Calculated properties

rev-vdW-DF2 predicts that the band of the Si-Si stretch of Si bonded to three C and Si (mixed with the motion of the slab's own bonds; one mode per cell) at the reacting site after the step SiMe3(NMe2) → SiMe3* + NMe2* on bare Si(100), with buckled dimers (p(2×2)) (1.2 nm² cell) (remark: not checked against measurements; the product may have lower forms) has an infrared intensity (per cell, field normal to the surface) of 0.1 km/mol.
harmonic transition-state theory on optB88-vdW//rev-vdW-DF2 gives the elementary step RuF5* → RuF4* + F* on RuAl(100) (Al termination) with CH3CH(CH2)CH3 pre-adsorbed at 2.8 per nm² (slab area 1.07 × 10⁻¹⁴ cm² per cell) (remark: the same calculation in rev-vdW-DF2 missed its lab check on clean surfaces' barriers; it may split as it lands; may be too fast, as any rise to the separated fragments isn't counted) a log10 of the forward rate constant in s⁻¹ (200 °C) of 6.6, a log10 of the forward rate constant in s⁻¹ (300 °C) of 7.8 and a log10 of the forward rate constant in s⁻¹ (400 °C) of 8.6.
HSE06//r²SCAN+rVV10 gives the AlN(10-10) surface carrying 13.0 adsorbed chlorine atoms per nm², with no adsorbates beforehand (periodic surface cell, 0.93 nm² in area) (remark: a rebuilt layer, which a real surface needn't reach) a shift of the vacuum level from the unmodified surface (against the potential deep in the slab) of 2.54 eV.
r²SCAN+rVV10 predicts that thulium-doped Hf0.5Zr0.5O2, monoclinic P21/c polymorph, 6.25% cation-site substitution, 1.56% of O sites vacant as compensation (stress-free, Hf15Zr15Tm2O63 SQS supercell, one configuration) (remark: not checked against measurements) has an energy relative to the polar Pca21 phase of -30.2 meV per formula unit.
HSE06 hybrid DFT predicts that Hf on Al's site next to Hf on Al's site in α-Al2O3 in R-3c (charge 0, spin 1, about Ci symmetry, nucleus: Al with 6 O at 1.84 to 2.01 Å, 3.57 Å from the atom with the most spin, mean of 2 alike) (remark: the ground state is unsure; the isotropic part lacks core polarization) has a principal ²⁷Al hyperfine value (smallest in size) of 5.90 MHz, a principal ²⁷Al hyperfine value (middle in size) of 6.10 MHz and a principal ²⁷Al hyperfine value (largest in size) of 7.35 MHz.
RPBE ΔSCF on r²SCAN+rVV10 geometries gives a surface Si atom (bonded to 3 Co and Si, and to Co of the adsorbate; 0.1 Å above the adsorbate-free surface's top heavy atom) beside intact adsorbed Co2(CO)8 on adsorbate-free CoSi2(111) cut to expose an intact Si-Co-Si sandwich layer (at a coverage of 0.91/nm²) (remark: its lab check passed, but had no case like this; at best metastable, as a reacted form is lower) a core-level Si 2p3/2 binding energy (from the Fermi level, calibrated to one measured line) of 99.34 eV and a core-level Si 2p3/2 binding-energy shift (relative to the substrate's own line) of -0.16 eV.
LAK on r²SCAN geometries predicts that a Ga atom (bonded to 4 O at 1.83 to 1.88 Å) (the lower in coupling of 2 such) in amorphous-phase Ga2O3 (melt-quench model no. 5, without defects) (remark: such values missed their lab check; a learned potential made the glass) has a quadrupole coupling C_Q of ⁷¹Ga of 10.3 MHz.
HSE06+D3(BJ) gives an O dangling bond (backed by one Si) with added H near the interface of amorphous SiO2 on monolayer MoS2 (within non-crystalline SiO2, 0.8 Å from interface no. 2) (remark: one site in one model; includes a wider rearrangement of the stack; a lower structure may be missing; this method missed its lab check) a binding energy (positive if bound) relative to a free H atom (charge 0 before and after) of 5.25 eV and a binding energy (positive if bound) relative to a free H atom (Fermi level at the VBM of monolayer MoS2) of 4.21 eV.
PBEsol with a finer k-mesh on r²SCAN+rVV10 geometries gives a shorted capacitor of polar (Pca21) Hf0.5Zr0.5O2 (111) between Pt(111) electrodes (6 cation planes thick, ordered alloy, fcc Pt strained to fit the film, abrupt single-domain model, polarization counted from cubic fluorite, with 1/2 N added for each outermost cation at its top interface) (remark: not checked against measurements; an electrode reconstructed) an energy difference between the polarities (polarized up minus down) of 0.02 J/m².
rev-vdW-DF2 predicts that the reaction Ni(tmeda)Cl2* + Al* → Ni(tmeda)Cl* + AlCl* on Al-terminated Ni2Al3(10-11) (tmeda: tetramethylethylenediamine) (remark: this method puts whole depositions too far uphill) has a reaction energy (each species adsorbed separately) of -0.28 eV.
RPBE//rev-vdW-DF2 predicts that AlH2(CH3)* → AlH(CH3)* + H* on the Al-terminated D0₂₃ ZrAl3(110) surface has an activation barrier from the adsorbed reactant of 0.34 eV and an energy of the transition state relative to the gas-phase reactant of -1.42 eV.
r²SCAN+rVV10//rev-vdW-DF2 predicts that the reaction SiH2F2* → SiHF2* + H* on Si/Ti-terminated Ti5Si3(0001) (remark: the same calculation in rev-vdW-DF2 missed its lab check; run without spin, with rev-vdW-DF2's change with spin added; the program warned about an electronic state) has an activation barrier from the adsorbed reactant of 0.86 eV and an energy of the transition state relative to the gas-phase reactant of -1.70 eV.
LAK ΔSCF on r²SCAN geometries predicts that an In atom (neighbours O at 2.07, 2.11, 2.21 and 2.24 Å; H at 1.75 Å; nearest metal Zn at 3.25 Å; 1.75 Å from the defect) at an O vacancy holding two H (charge 0; as two H on metals; the missing O was bonded to 4 In; nearest metals In at 2.1 Å, In at 2.3 Å, In at 2.4 Å, In at 2.8 Å and Zn at 3.7 Å) in amorphous indium-zinc oxide (2:1 In:Zn) (remark: not checked against measurements; a learned potential made the glass) has a core-level In 3d binding-energy shift (relative to its element's mean in the defect-free film) of 0.04 eV.
r2SCAN meta-GGA gives As on O's site in wurtzite ZnO in P63mc (net spin 1 μB at charge +4 and 0 μB at charge +3) (remark: it has rearranged away from the named sites; one charge is never the lowest (negative U); the same atoms are lower as another defect; an unsure charge correction; one charge would lose its carrier to a band; from an extrapolated curve; such barriers missed their lab check, and real ones can be far lower) a classical capture barrier from the configuration-coordinate curves (electron capture at charge +4) of 0.16 eV, a Marcus capture barrier (electron capture at charge +4) of 0.21 eV and a Marcus capture barrier (hole capture at charge +3) of 0.41 eV.
DD-PBE0 gives H interstitial in an amorphous In-W mixed oxide (In:W = 5:1 by moles of metal) (mean over samples, Fermi level at the conduction band minimum, against ½H2) (remark: a learned potential made the glass; not checked against measurements; single trapped electrons weren't searched, and may be lower in hybrids) a formation energy at the most stable site (charge +1) of -0.58 eV and a formation energy at the most stable site (charge -1, counting only the hydride at -1) of 0.06 eV.
HISS gives O interstitial near the o-Hf0.5Zr0.5O2(100)/a-Al2O3 interface (4.7 Å into the orthorhombic Hf0.5Zr0.5O2 from interface 2, bonded to 1 Hf + 2 Zr at charge 0, bonded to 2 Hf + 2 Zr at charge -2, Fermi level at the VBM of orthorhombic Hf0.5Zr0.5O2, against O2 molecules) (remark: one site in one model; the defect moves or rebonds away from this site; not checked against measurements) a formation energy (charge 0) of 1.63 eV.